{"formula": "Na2Ga2O2SSe", "sg": "Pm, #6", "case": "+1% biaxial strain in the (001) plane", "xc": "GW (G0W0@PBE)", "calculated direct gap E_g,dir [eV]": 4.067}
{"formula": "BiSb3Te6", "sg": "Pm, #6", "xc": "r2SCAN+D3(BJ)", "mean atomic volume [Å^3/atom]": 33.4}
{"formula": "MoC (molybdenum monocarbide)", "sg": "Cmcm, #63", "case": "on the lattice of MoB", "xc": "HISS", "lowest ω_opt(Γ) (< 0 if imaginary) [1/cm]": 146.5}
{"formula": "Cu2MnGeSe3Te", "sg": "Cm, #8", "xc": "PET-OMat-S (machine-learned potential)", "ΔE_f [eV/atom]": -0.25}
{"formula": "AlInGa2O6", "sg": "Cm, #8", "xc": "rVV10", "ΔE_f [eV/atom]": -2.10}
{"formula": "La3Sb2Te", "sg": "P-3m1, #164", "xc": "r²SCAN", "C33 [GPa]": 80.38, "C44 [GPa]": 46.27, "VRH Poisson's ratio": 0.262, "longitudinal acoustic velocity (polycrystalline average) [km/s]": 3.958, "speed of sound (shear waves, polycrystal) [km/s]": 2.248, "Debye temperature from elastic constants [K]": 227.4}
{"formula": "PVO4", "sg": "I4_1/amd, #141", "xc": "PBEsol+DMFT", "maximum long-time d-shell magnetic moment in the paramagnetic phase [μB]": 1.937, "max. d-shell μ_inst [μB]": 2.100}
{"formula": "LaBS3", "sg": "C2/m, #12", "xc": "r²SCAN", "a-axis lattice constant [Å]": 10.35, "b-axis length [Å]": 8.309, "unit-cell parameter c [Å]": 4.575, "density ρ [g/cc]": 4.152, "mean nearest-neighbour distance [Å]": 2.124, "conventional-cell β [deg]": 91.94}